Relaxed structures from a DFT study of CH4 adsorbed on β-Si3N4(10-10) with 4.5 NH2 and 4.5 NH per nm²

They can include metastable forms and reference structures, such as a clean host or a free molecule. Learned potentials proposed many of the starting structures, and made any amorphous part.

A slab (CH34N54Si36), relaxed in r2SCAN+rVV10 with the first 48 atoms held:
125
Lattice="11.5584 0 0 -1.5723 11.451 0 0 0 26" pbc="T T F"
H 10.957 0.417 5
H 8.768 2.325 5
H 6.58 4.234 5
H 4.391 6.143 5
H 2.203 8.051 5
H 0.014 9.96 5
H 4.838 0.961 6.159
H 2.649 2.869 6.159
H 0.461 4.778 6.159
H 9.831 6.686 6.159
H 7.642 8.595 6.159
H 5.454 10.504 6.159
Si 10.872 0.317 6.477
Si 8.683 2.225 6.477
Si 6.495 4.134 6.477
Si 4.306 6.042 6.477
Si 2.118 7.951 6.477
Si -0.071 9.859 6.477
N 5.232 0.477 6.955
N 9.247 0.663 6.975
N 3.044 2.386 6.955
N 7.058 2.571 6.975
N 0.855 4.294 6.955
N 4.87 4.48 6.975
N 10.225 6.203 6.955
N 2.681 6.388 6.975
N 8.037 8.111 6.955
N 0.493 8.297 6.975
N 5.848 10.02 6.955
N 9.863 10.205 6.975
N 0.355 1.511 7.179
N 9.725 3.42 7.179
N 7.536 5.328 7.179
N 5.348 7.237 7.179
N 3.159 9.145 7.179
N 0.971 11.054 7.179
Si 1.998 1.187 7.629
Si -0.191 3.095 7.629
Si 9.18 5.003 7.629
Si 6.991 6.912 7.629
Si 4.803 8.82 7.629
Si 2.614 10.729 7.629
Si 6.138 1.516 7.997
Si 3.95 3.425 7.997
Si 1.761 5.333 7.997
Si -0.427 7.242 7.997
Si 8.943 9.15 7.997
Si 6.754 11.059 7.997
N 7.251 0.601 8.944
N 5.062 2.508 8.945
N 2.874 4.417 8.945
N 0.685 6.325 8.945
N 10.055 8.234 8.945
N 7.867 10.143 8.945
N 2.126 1.268 9.358
N -0.063 3.176 9.358
N 9.307 5.084 9.359
N 7.119 6.992 9.359
N 4.929 8.899 9.358
N 2.739 10.808 9.357
Si 3.24 0.343 10.309
Si 1.052 2.252 10.31
Si 10.422 4.161 10.31
Si 8.234 6.069 10.31
Si 6.045 7.978 10.31
Si 3.856 9.884 10.307
Si 7.369 0.724 10.671
Si 5.18 2.632 10.672
Si 2.992 4.542 10.671
Si 0.804 6.45 10.671
Si 10.174 8.358 10.671
Si 7.985 10.266 10.671
N 9.002 0.39 11.149
N 6.813 2.297 11.149
N 4.625 4.207 11.146
N 2.438 6.117 11.146
N 0.249 8.024 11.146
N 9.618 9.933 11.146
N 4.14 1.418 11.309
N 1.954 3.327 11.309
N -0.234 5.235 11.308
N 9.136 7.142 11.309
N 6.949 9.05 11.308
N 4.756 10.961 11.297
N 0.158 1.21 11.368
N 9.528 3.118 11.368
N 7.34 5.026 11.369
N 5.152 6.935 11.37
N 2.964 8.845 11.371
N 0.774 10.752 11.37
Si 10.088 1.544 11.845
Si 7.899 3.451 11.846
Si 5.71 5.36 11.844
Si 3.523 7.27 11.847
Si 1.333 9.177 11.846
Si -0.855 11.085 11.845
H 4.524 0.959 12.125
H 2.341 2.865 12.122
H 0.154 4.774 12.122
H 9.524 6.681 12.122
H 7.338 8.586 12.119
H 5.098 10.53 12.145
N 10.044 1.29 13.555
N 7.848 3.194 13.556
N 5.659 5.099 13.554
N 3.475 7.011 13.557
N 1.283 8.918 13.555
N -0.905 10.827 13.555
H 9.136 1.523 13.947
H 6.942 3.451 13.939
H 4.747 5.332 13.937
H 2.569 7.258 13.946
H 0.372 9.155 13.939
H 9.745 11.073 13.94
H 6.429 10.468 14.008
H 10.752 1.805 14.066
H 8.56 3.699 14.07
H 6.358 5.622 14.07
H 4.188 7.515 14.071
H 1.985 9.434 14.072
H -0.197 11.337 14.07
H 6.915 0.39 14.294
H 4.721 10.179 14.433
C 5.585 10.823 14.598
H 5.85 10.81 15.653

A slab (CH34N54Si36), relaxed in r2SCAN+rVV10 with the first 48 atoms held:
125
Lattice="11.5584 0 0 -1.5723 11.451 0 0 0 26" pbc="T T F"
H 10.957 0.417 5
H 8.768 2.325 5
H 6.58 4.234 5
H 4.391 6.143 5
H 2.203 8.051 5
H 0.014 9.96 5
H 4.838 0.961 6.159
H 2.649 2.869 6.159
H 0.461 4.778 6.159
H 9.831 6.686 6.159
H 7.642 8.595 6.159
H 5.454 10.504 6.159
Si 10.872 0.317 6.477
Si 8.683 2.225 6.477
Si 6.495 4.134 6.477
Si 4.306 6.042 6.477
Si 2.118 7.951 6.477
Si -0.071 9.859 6.477
N 5.232 0.477 6.955
N 9.247 0.663 6.975
N 3.044 2.386 6.955
N 7.058 2.571 6.975
N 0.855 4.294 6.955
N 4.87 4.48 6.975
N 10.225 6.203 6.955
N 2.681 6.388 6.975
N 8.037 8.111 6.955
N 0.493 8.297 6.975
N 5.848 10.02 6.955
N 9.863 10.205 6.975
N 0.355 1.511 7.179
N 9.725 3.42 7.179
N 7.536 5.328 7.179
N 5.348 7.237 7.179
N 3.159 9.145 7.179
N 0.971 11.054 7.179
Si 1.998 1.187 7.629
Si -0.191 3.095 7.629
Si 9.18 5.003 7.629
Si 6.991 6.912 7.629
Si 4.803 8.82 7.629
Si 2.614 10.729 7.629
Si 6.138 1.516 7.997
Si 3.95 3.425 7.997
Si 1.761 5.333 7.997
Si -0.427 7.242 7.997
Si 8.943 9.15 7.997
Si 6.754 11.059 7.997
N 7.25 0.6 8.945
N 5.062 2.508 8.945
N 2.873 4.417 8.945
N 0.685 6.325 8.945
N 10.056 8.234 8.944
N 7.867 10.142 8.945
N 2.126 1.267 9.359
N -0.063 3.175 9.359
N 9.306 5.082 9.358
N 7.116 6.991 9.357
N 4.93 8.901 9.359
N 2.742 10.81 9.359
Si 3.241 0.344 10.31
Si 1.052 2.252 10.31
Si 10.422 4.16 10.31
Si 8.232 6.067 10.307
Si 6.045 7.977 10.31
Si 3.857 9.886 10.31
Si 7.369 0.725 10.671
Si 5.181 2.633 10.671
Si 2.992 4.541 10.671
Si 0.803 6.449 10.671
Si 10.174 8.357 10.671
Si 7.985 10.266 10.671
N 9.002 0.39 11.146
N 6.814 2.3 11.147
N 4.625 4.207 11.146
N 2.437 6.115 11.146
N 0.248 8.023 11.149
N 9.618 9.931 11.149
N 4.143 1.417 11.308
N 1.955 3.325 11.309
N -0.233 5.233 11.308
N 9.133 7.144 11.297
N 6.945 9.052 11.309
N 4.758 10.961 11.309
N 0.158 1.209 11.369
N 9.528 3.118 11.369
N 7.34 5.028 11.371
N 5.151 6.935 11.369
N 2.963 8.843 11.368
N 0.774 10.752 11.368
Si 10.087 1.543 11.844
Si 7.9 3.453 11.847
Si 5.71 5.36 11.846
Si 3.522 7.268 11.845
Si 1.333 9.177 11.845
Si -0.855 11.085 11.845
H 4.531 0.956 12.122
H 2.343 2.863 12.121
H 0.155 4.769 12.12
H 9.478 6.711 12.143
H 7.33 8.591 12.124
H 5.147 10.499 12.121
N 10.036 1.283 13.554
N 7.852 3.196 13.557
N 5.659 5.1 13.555
N 3.471 7.009 13.555
N 1.288 8.921 13.555
N -0.906 10.828 13.556
H 9.124 1.517 13.937
H 6.946 3.442 13.945
H 4.748 5.337 13.939
H 2.564 7.257 13.94
H 0.379 9.153 13.945
H 9.746 11.088 13.939
H -0.798 6.691 14.042
H 10.735 1.806 14.069
H 8.565 3.701 14.07
H 6.361 5.617 14.072
H 4.181 7.518 14.07
H 1.993 9.438 14.068
H -0.192 11.332 14.069
H 9.659 8.057 14.301
H 9.046 6.39 14.431
C 9.901 7.042 14.613
H 10.144 7.033 15.674

A slab (CH34N54Si36), relaxed in r2SCAN+rVV10 with the first 48 atoms held:
125
Lattice="11.5584 0 0 -1.5723 11.451 0 0 0 26" pbc="T T F"
H 10.957 0.417 5
H 8.768 2.325 5
H 6.58 4.234 5
H 4.391 6.143 5
H 2.203 8.051 5
H 0.014 9.96 5
H 4.838 0.961 6.159
H 2.649 2.869 6.159
H 0.461 4.778 6.159
H 9.831 6.686 6.159
H 7.642 8.595 6.159
H 5.454 10.504 6.159
Si 10.872 0.317 6.477
Si 8.683 2.225 6.477
Si 6.495 4.134 6.477
Si 4.306 6.042 6.477
Si 2.118 7.951 6.477
Si -0.071 9.859 6.477
N 5.232 0.477 6.955
N 9.247 0.663 6.975
N 3.044 2.386 6.955
N 7.058 2.571 6.975
N 0.855 4.294 6.955
N 4.87 4.48 6.975
N 10.225 6.203 6.955
N 2.681 6.388 6.975
N 8.037 8.111 6.955
N 0.493 8.297 6.975
N 5.848 10.02 6.955
N 9.863 10.205 6.975
N 0.355 1.511 7.179
N 9.725 3.42 7.179
N 7.536 5.328 7.179
N 5.348 7.237 7.179
N 3.159 9.145 7.179
N 0.971 11.054 7.179
Si 1.998 1.187 7.629
Si -0.191 3.095 7.629
Si 9.18 5.003 7.629
Si 6.991 6.912 7.629
Si 4.803 8.82 7.629
Si 2.614 10.729 7.629
Si 6.138 1.516 7.997
Si 3.95 3.425 7.997
Si 1.761 5.333 7.997
Si -0.427 7.242 7.997
Si 8.943 9.15 7.997
Si 6.754 11.059 7.997
N 7.25 0.6 8.945
N 5.062 2.508 8.944
N 2.873 4.417 8.944
N 0.685 6.325 8.945
N 10.056 8.235 8.944
N 7.867 10.143 8.944
N 2.126 1.267 9.359
N -0.063 3.176 9.359
N 9.306 5.082 9.358
N 7.117 6.991 9.358
N 4.929 8.9 9.359
N 2.742 10.81 9.359
Si 3.241 0.344 10.31
Si 1.053 2.253 10.31
Si 10.422 4.161 10.31
Si 8.233 6.068 10.309
Si 6.045 7.977 10.31
Si 3.857 9.886 10.31
Si 7.37 0.725 10.671
Si 5.182 2.634 10.671
Si 2.993 4.542 10.67
Si 0.804 6.45 10.671
Si 10.175 8.359 10.669
Si 7.985 10.267 10.67
N 9.003 0.391 11.145
N 6.815 2.301 11.146
N 4.627 4.209 11.143
N 2.438 6.117 11.144
N 0.249 8.025 11.145
N 9.619 9.932 11.148
N 4.144 1.419 11.308
N 1.955 3.327 11.308
N -0.233 5.235 11.308
N 9.137 7.144 11.3
N 6.947 9.053 11.306
N 4.759 10.961 11.308
N 0.159 1.21 11.37
N 9.529 3.119 11.371
N 7.341 5.029 11.374
N 5.153 6.937 11.374
N 2.964 8.845 11.372
N 0.775 10.753 11.371
Si 10.087 1.544 11.844
Si 7.9 3.453 11.848
Si 5.71 5.36 11.848
Si 3.522 7.269 11.848
Si 1.333 9.177 11.845
Si -0.855 11.087 11.846
H 4.53 0.959 12.123
H 2.342 2.867 12.123
H 0.15 4.777 12.125
H 9.497 6.702 12.136
H 7.334 8.593 12.12
H 5.147 10.5 12.122
N 10.035 1.282 13.554
N 7.849 3.194 13.557
N 5.653 5.092 13.556
N 3.468 7.007 13.556
N 1.278 8.915 13.554
N -0.908 10.83 13.557
H 9.121 1.512 13.936
H 6.943 3.445 13.943
H 4.736 5.315 13.934
H 2.561 7.254 13.942
H 0.366 9.147 13.938
H 9.747 11.098 13.939
H 10.73 1.807 14.071
H 8.561 3.699 14.072
H 6.343 5.619 14.078
H 4.179 7.508 14.076
H 8.838 8.556 14.076
H 1.979 9.43 14.075
H -0.189 11.326 14.07
H 7.154 8.009 14.273
H 8.495 6.852 14.443
C 8.18 7.88 14.62
H 8.23 8.099 15.685

A slab (CH34N54Si36), relaxed in r2SCAN+rVV10 with the first 48 atoms held:
125
Lattice="11.5584 0 0 -1.5723 11.451 0 0 0 26" pbc="T T F"
H 10.957 0.417 5
H 8.768 2.325 5
H 6.58 4.234 5
H 4.391 6.143 5
H 2.203 8.051 5
H 0.014 9.96 5
H 4.838 0.961 6.159
H 2.649 2.869 6.159
H 0.461 4.778 6.159
H 9.831 6.686 6.159
H 7.642 8.595 6.159
H 5.454 10.504 6.159
Si 10.872 0.317 6.477
Si 8.683 2.225 6.477
Si 6.495 4.134 6.477
Si 4.306 6.042 6.477
Si 2.118 7.951 6.477
Si -0.071 9.859 6.477
N 5.232 0.477 6.955
N 9.247 0.663 6.975
N 3.044 2.386 6.955
N 7.058 2.571 6.975
N 0.855 4.294 6.955
N 4.87 4.48 6.975
N 10.225 6.203 6.955
N 2.681 6.388 6.975
N 8.037 8.111 6.955
N 0.493 8.297 6.975
N 5.848 10.02 6.955
N 9.863 10.205 6.975
N 0.355 1.511 7.179
N 9.725 3.42 7.179
N 7.536 5.328 7.179
N 5.348 7.237 7.179
N 3.159 9.145 7.179
N 0.971 11.054 7.179
Si 1.998 1.187 7.629
Si -0.191 3.095 7.629
Si 9.18 5.003 7.629
Si 6.991 6.912 7.629
Si 4.803 8.82 7.629
Si 2.614 10.729 7.629
Si 6.138 1.516 7.997
Si 3.95 3.425 7.997
Si 1.761 5.333 7.997
Si -0.427 7.242 7.997
Si 8.943 9.15 7.997
Si 6.754 11.059 7.997
N 7.251 0.6 8.945
N 5.062 2.508 8.944
N 2.873 4.417 8.944
N 0.685 6.325 8.944
N 10.056 8.235 8.943
N 7.867 10.142 8.945
N 2.126 1.268 9.359
N -0.063 3.176 9.359
N 9.305 5.082 9.359
N 7.117 6.991 9.359
N 4.929 8.899 9.359
N 2.742 10.81 9.359
Si 3.242 0.345 10.31
Si 1.053 2.253 10.31
Si 10.423 4.161 10.31
Si 8.234 6.069 10.31
Si 6.046 7.977 10.311
Si 3.858 9.886 10.31
Si 7.37 0.726 10.671
Si 5.182 2.634 10.67
Si 2.993 4.543 10.669
Si 0.805 6.451 10.671
Si 10.176 8.36 10.669
Si 7.987 10.267 10.671
N 9.003 0.391 11.146
N 6.816 2.302 11.145
N 4.627 4.21 11.14
N 2.439 6.118 11.144
N 0.25 8.026 11.144
N 9.62 9.934 11.147
N 4.144 1.419 11.308
N 1.956 3.328 11.308
N -0.232 5.235 11.308
N 9.142 7.141 11.3
N 6.947 9.054 11.303
N 4.758 10.963 11.308
N 0.159 1.211 11.369
N 9.53 3.12 11.372
N 7.342 5.031 11.378
N 5.155 6.937 11.377
N 2.965 8.846 11.373
N 0.776 10.754 11.37
Si 10.088 1.545 11.845
Si 7.9 3.454 11.849
Si 5.709 5.359 11.849
Si 3.523 7.27 11.849
Si 1.334 9.178 11.845
Si -0.853 11.088 11.845
H 4.531 0.959 12.122
H 2.343 2.867 12.122
H 0.154 4.775 12.123
H 9.52 6.689 12.122
H 7.301 8.618 12.145
H 5.142 10.504 12.125
N 10.037 1.284 13.555
N 7.848 3.193 13.558
N 5.64 5.08 13.555
N 3.47 7.009 13.558
N 1.279 8.917 13.554
N -0.905 10.835 13.557
H 9.123 1.518 13.936
H 6.937 3.434 13.94
H 4.719 5.296 13.925
H 2.567 7.264 13.947
H 7.902 7.261 13.911
H 0.367 9.148 13.938
H 9.752 11.111 13.94
H 10.732 1.813 14.07
H 8.552 3.707 14.075
H 6.319 5.605 14.093
H 4.191 7.498 14.076
H 1.979 9.434 14.074
H -0.183 11.331 14.066
H 8.884 8.706 14.213
C 8.043 8.114 14.574
H 7.143 8.728 14.576
H 8.245 7.765 15.585
